Y2Pt3CuGe4 (P-4m2), neutral Y-on-Pt antisite (5-fold site), 30-atom cell by r2SCAN meta-GGA => average DOS within approximately ±0.4 eV of the Fermi level 0.365 states/eV per atom
InPd12Zr3 (P4/mmm), substitutional Cd impurity at the Pd site (Cd_Pd) (site 3 of 5), substitution level 1/24 by DFT (PBEsol) (remark: doubtful: the average over energy may be far from the value at the Fermi level itself, and can even change the other way) => average DOS within approximately ±0.4 eV of the Fermi level 0.344 states/eV per atom
rock-salt ZrC (Fm-3m) by rMS-RPBEl => average DOS within approximately ±0.4 eV of the Fermi level 0.148 states/eV per atom
PbCoRuO6 (P312) by r2SCAN-L => average DOS within approximately ±0.4 eV of the Fermi level 0.466 states/eV per atom, degree of spin polarisation around EF 37.05 %, largest local spin magnetic moment μ_spin 0.920 Bohr magnetons
AlIn3N3As (P3m1) by DFT (PBEsol) => average DOS within approximately ±0.4 eV of the Fermi level 0.076 states/eV per atom
Al3Pd2Co (P4/mmm), substitutional Ru impurity at the Co site (Ru_Co), substitution level 1/4 by r2SCAN+rVV10 => average DOS within approximately ±0.4 eV of the Fermi level 0.327 states/eV per atom, degree of spin polarisation around EF 3.99 %, largest local spin magnetic moment μ_spin 0.885 Bohr magnetons
PdIrTi6 (Pm-3), substitutional Cu impurity at the Ir site (Cu_Ir), substitution level 1/4 by DFT (PBEsol) => average DOS within approximately ±0.4 eV of the Fermi level 1.317 states/eV per atom
Cu4Ti3 (I4/mmm), substitutional Mg impurity at the Ti site (Mg_Ti) (10-fold site), substitution level 1/15 by BEEF-vdW => average DOS within approximately ±0.4 eV of the Fermi level 0.572 states/eV per atom, degree of spin polarisation around EF 0.77 %, total spin moment ms of the cell 0.616 Bohr magnetons, largest local spin magnetic moment μ_spin 0.118 Bohr magnetons